With PET-OMat-S+D3(BJ) (machine-learned potential), we obtain for trigonal Mo₂SSe₃ (space group #156) (remark: without LO-TO splitting) a highest Γ-point phonon frequency of 436 cm⁻¹.